Within RPBE//rev-vdW-DF2, HI(ads) on NiSi2(111) with Si termination and a precoverage of 15.6 Si/nm² (1.15 nm² cell) (remark: the same calculation in rev-vdW-DF2 missed its lab check on clean surfaces; an adsorbed state may be short-lived) is found to have an E_ads (negative if bound) of 0.10 eV and an E_ads − E_ads(clean surface), positive if weaker of 0.03 eV.
Co(Si) in zinc-blende Si0.5Ge0.5 (an ordered alloy, charge 0, spin 1/2, about C3v symmetry, nucleus: Si with 4 Ge at 2.39 to 2.40 Å, 3.92 Å from the atom with the most spin, mean of 3 alike) was studied in PBEsol on HSE06 geometries (remark: another electronic state than HSE06's; may be spin-contaminated), where its ∫(ρ↑ − ρ↓) dV over the atom's Voronoi cell equals 0.013 electrons.
Within ωB97M-V//r²SCAN+rVV10, the reaction Sn* + 4 F* + 3 Htfac(g) → Sn vacancy + SnF(tfac)3(g) + 3 HF(g) (tfac = trifluoroacetylacetonate) at a top Sn atom (originally bonded to 6 F) on SnF4(001) (1.65 nm² cell) (remark: r2SCAN+rVV10 missed its lab check on which materials etch) is found to have an energy of the overall reaction per atom removed of 3.73 eV.
Within PBE0-D3(BJ)/SMD//B3LYP-D4, Zr-O bond breaking by acid hydrolysis (H3O⁺, aqueous) in the Zr(OH)3-OZr(OH)3 cluster model of ZrO2 (6 further explicit waters, etchant at 1 mol/L, hydrolysis) (remark: this method missed its lab check; the change with temperature is unreliable; the metal has fewer neighbors than in many solids, so may react far more easily than its film; the metal may hold too few waters; ωB97M-V's barriers on metals are below measured ones; forms with a further bridge, which can be much lower, were left out) is found to have a log₁₀(k_TST/s⁻¹) per bond (80 °C, [etchant] = 1 M) of 3.0 and a log₁₀(k_TST/s⁻¹) per bond (160 °C, [etchant] = 1 M) of 4.8.
W(110) with 3.5 × 10¹⁴ Cl atoms/cm² adsorbed onto its 0.5 ML (2×1) phase of threefold-hollow O (1.13 nm² cell) was studied in r²SCAN+rVV10 (remark: from a provisional projection), where its average ICOHP of the Cl-W bonds for added Cl coordinated to 3 W equals -2.06 eV and its mean ICOBI per Cl–W bond, added Cl with 3 W neighbours equals 0.29.
A gain peak (mostly the antisymmetric deformation of CH3 bonded to Si) in the infrared difference spectrum (after less before, reacting groups only, field normal to the surface, 20 cm-1 line width) of the step O-H* + SiMe3(OEt) → O-SiMe2(OEt)* + CH4 on alpha-cristobalite SiO2 (101) surface carrying 4.9 × 10¹⁴ single silanols/cm² (1.6 nm² cell) was studied in r²SCAN+rVV10 (remark: such values missed their lab check in r2SCAN+rVV10; the product may have lower forms), where its ν̃_harm equals 1446 cm^-1.
Within DD-r²SCAN, the (Mo(In)–Va(In)) defect complex in bixbyite In2O3 (Ia-3, #206) (on the In site with 6 O neighbours at a mean 2.19 Å and the In site with 6 O neighbours at a mean 2.19 Å, net spin 0 μB at charge +2 and 1 μB at charge +1, in a metastable form at charge +1) (remark: one charge is never the lowest (negative U)) is found to have a (+/2+) CTL above the VBM of 2.33 eV and a (+/2+) CTL below the CBM of 1.18 eV.
The band of the antisymmetric C-H stretch of CH3 bonded to C (the 3rd highest in wavenumber of 3 such; one mode per cell) at the reacting site after the step ZnEt2 → ZnEt* + Et* on uncovered (110) face of molybdenum (1.1 nm² cell) was studied in r²SCAN+rVV10 (remark: the product may have lower forms), where its average interatomic distance in the bonds that stretch equals 1.098 Å and its longitudinal interatomic force constant (Cartesian IFC) of the bond equals 28.3 eV/Å².
Within rev-vdW-DF2, the band of the Hf-N stretch of NH bonded to three Hf (mixed with the antisymmetric Hf-O stretch of O bonded to three Hf; skeletal bend at Hf bonded to N and five O; the lower in wavenumber of 2 such; one mode per cell) at the reacting site after the step N-H* + HfCl4 → N-HfCl3* + HCl on aminated monoclinic HfO2(001) with 3.8 bridging NH2 and 3.8 bridging OH per nm² (1.1 nm² cell) (remark: not checked against measurements; the product may have lower forms; less sure, as it couples to atoms that were held) is found to have an out-of-plane IR intensity per cell of 7.5 km/mol.
Within PBEsol on HSE06 geometries, Co(Ga) in wurtzite GaN (P63mc, #186) (charge +1, spin 5/2, about C3v symmetry, nucleus: Co with 4 N at 1.90 to 1.91 Å, part of the defect and with the most spin) (remark: transition-metal guests' couplings missed their lab check; the orbital term is left out, and may be large) is found to have an isotropic hyperfine coupling constant of ⁵⁹Co of -87.6 MHz and a b(⁵⁹Co) (defined by A_∥ = a + 2b) of 0.79 MHz.
Within ωB97M-V/C-PCM//B3LYP-D4, the aqueous cleavage of the Si-N bond of Si(OPO(OH)2)(OH)2-NHSiH3 (a cluster model of nitride in phosphoric acid) by H3PO4 with H3O⁺ (3 further explicit waters, etchant at 1 mol/L, its parts already together, associative path) (remark: this method missed its lab check) is found to have a ΔG of the reactant complex vs. separated reactants (25 °C) of 2.4 kJ/mol, an activation free energy ΔG‡ from the isolated reactants to TS1 at 25 °C (H transfer with formation of the Si-O bond) of 16.7 kJ/mol, a ΔG(INT) vs. separated reactants (adduct, 25 °C) of -6.9 kJ/mol, a Gibbs free energy of TS2 (Si–N bond cleavage) relative to the separated reactants at 25 °C of 31.4 kJ/mol and a relative Gibbs energy of the post-reaction complex (25 °C, separated reactants as zero) of -66.4 kJ/mol.
An In atom (bonded to 6 O; 3.88 Å from the defect) at an O vacancy (charge 0; the missing O was bonded to 2 In and 2 Ga; nearest metals Ga at 1.7 Å, In at 2.3 Å, Ga at 2.4 Å, In at 2.5 Å and Ga at 3.5 Å) in amorphous indium gallium oxide with an atomic In:Ga ratio of 3:1 was studied in LAK on r²SCAN geometries (remark: such values missed their lab check, which had only other elements; a learned potential made the glass; the structure isn't a minimum in HSE06; it may ionize in a larger cell), where its ¹¹⁵In quadrupolar coupling constant C_Q equals -256 MHz.
[Bi(SO4)2(H2O)6]⁻ dissolved in water (distorted dodecahedral, singlet, ligand bound by 2 sulfuryl O; ligand, in any protonation state: sulfate) was studied in B3LYP-D4/C-PCM with no outer waters, where its highest normal-mode frequency (harmonic) equals 3816 cm^-1.
Ar_Al at the 60° 1/2⟨110⟩ dislocation in cubic Al (Fm-3m, #225) (Burgers vector 1/2⟨110⟩, line along ⟨110⟩, glide plane (111), one defect per 8.5 Å of line) was studied in RPBE on PBEsol geometries (remark: the same calculation in r2SCAN missed its lab check), where its dislocation binding energy E_b (E_b > 0 means attraction) equals 1.15 eV.
the exchange reaction MoCl4(g) + GeH4(g) → MoHCl3(g) + GeH3Cl(g) was studied in ωB97M-V//ωB97X-D3(BJ) (remark: not checked against measurements), where its ΔH‡(298 K) relative to separated reactants on the triplet surface equals 103.8 kJ/mol.
Within rev-vdW-DF2, the band of the torsion of NH2 bonded to Hf (mixed with the wag of NH2 bonded to Hf; rock of NH2 bonded to Hf; one mode per cell) at the reacting site after the step N-Hf(NH2)(NEtMe)2* + NH3 → N-Hf(NH2)2(NEtMe)* + HNEtMe (earlier: Hf(NEtMe)4 binds at N-H and loses NEtMe as HNEtMe, then NH3 replaces the grafted group's NEtMe with NH2, releasing HNEtMe) on β-Si3N4(0001) with 6.0 NH2 and 6.0 NH per nm² (1.5 nm² cell) (remark: not checked against measurements; the product may have lower forms; less sure, as it couples to atoms that were held) is found to have an out-of-plane IR intensity per cell of 2.2 km/mol.
Within harmonic transition-state theory on optB88-vdW//rev-vdW-DF2, the Ti(CH3)Cl3(a) → Ti(CH3)Cl2(a) + Cl(a) step on the C49-TiSi2(021) slab terminated by Si (bulk cell with a < c < b) (remark: the same calculation in rev-vdW-DF2 missed its lab check on barriers; an adsorbed state has a lower form, perhaps behind a barrier; DFT didn't follow the whole path) is found to have a log₁₀ of the forward rate constant k_f (s⁻¹) at 200 °C of 10.8, a log₁₀ of the forward rate constant k_f (s⁻¹) at 300 °C of 11.0 and a log₁₀ of the forward rate constant k_f (s⁻¹) at 400 °C of 11.2.
Within r²SCAN ΔSCF, Ga on Mg's site next to a vacancy of O in MgO (Fm-3m) (charge +1, atom: O with 5 Mg at 2.09 to 2.12 Å and 1 Ga at 2.13 Å, 2.1 Å from the defect) (remark: such values missed their lab check) is found to have an O 1s BE shift vs. pristine crystal of 0.31 eV, an initial-state term of ΔE_B(O 1s) (defective minus perfect crystal) of 0.74 eV and a final-state contribution to the O 1s core-level shift relative to the perfect crystal of -0.43 eV.
Within HSE06-D3(BJ)//r²SCAN+rVV10, the ligand transfer F* + BCl3 → Cl* + BFCl2, which hands Cl to a top La atom (originally bonded to 9 F; already with 1 Cl in place of as many F) on LaF3(0001) slab (1.33 nm² cell) (remark: not checked against measurements; other bonds change too) is found to have an energy of the separated products relative to the most strongly bound state found of 1.30 eV.
A C atom (in C2H4O2; bonded to 2 O and C, and to Si of the surface) of reacted acetic acid (inserted into a surface Si-Si bond) on bare 2×2 adatom–rest-atom reconstructed (111) face of Si (coverage 0.65 per nm²) was studied in HSE06 ΔSCF on r²SCAN+rVV10 geometries (remark: the real surface's full reconstruction is left out; other products may be lower), where its C 1s core ionization energy (relative to the vacuum level of the surface with no adsorbate, calibrated using one experimental peak) equals 291.76 eV.
Within ωB97X-D3(BJ), the transition state of the gas-phase oxidative addition Ir(CH2CHCH2)(CO)3 + HI → IrH(CH2CHCH2)I(CO)3 (singlet path) is found to have a breaking I–H bond length of 1.71 Å, an I-H Mayer bond order (breaking bond) of 0.77, an incipient Ir–I bond distance of 3.16 Å, a MBO(Ir···I) for the bond being formed of 0.23, an incipient Ir–H bond distance of 1.83 Å and a MBO(Ir···H) for the bond being formed of 0.23.
Within HSE06 on r²SCAN geometries, an In atom (neighbours O at 2.06, 2.17, 2.25 and 2.25 Å; nearest metal Zn at 2.94 Å; 3.85 Å from the defect) with the most spin in its sphere at an O vacancy with one H 6.0 Å away (charge 0; as H on metal; the missing O was bonded to 1 In and 2 Ga; the metals nearest to the vacant site are In at 2.0 Å, Zn at 2.2 Å, Ga at 2.5 Å, Ga at 3.0 Å and In at 3.1 Å) in amorphous phase of In-Ga-Zn-O with 2:3:1 cation stoichiometry (remark: a learned potential made the glass; this form is never the stable one in HSE06) is found to have a site-projected s spin magnetisation (PAW sphere) of 0.161 electrons, a p-projected spin density integrated over the atomic PAW sphere of 0.083 electrons and a d contribution to the atomic spin moment inside the PAW sphere of 0.011 electrons.
Within PBE0-D3(BJ) on r²SCAN+rVV10 geometries, one H2O molecule in amorphous La2Si2O7 (remark: not checked against measurements; a learned potential made the glass; for the intact gas, which may also react with the glass; in some cells what the saddle joins is unconfirmed, or the barrier is only a lower bound for its path, or a lower path may be missing, or counted from a lower form of the glass, or a lower site may be missing, or the energy may include a settling of the glass) is found to have a migration barrier from the lowest-energy site to the highest saddle point on the most favorable path through the glass, median across 5 simulation cells of 1.92 eV.
An ordered monolayer of the amine C10H6F17N (R-NH2 → RNH2*, R = 1H,1H,2H,2H-perfluorodecyl) on bare tetragonal SrTiO3(001), TiO2-ended (2.2 molecules per nm², 2 per cell) was studied in rev-vdW-DF2 (remark: this kind of calculation missed its lab check; such tilts were far too large), where its mean polar angle of the tail axes w.r.t. the surface normal equals 57 deg.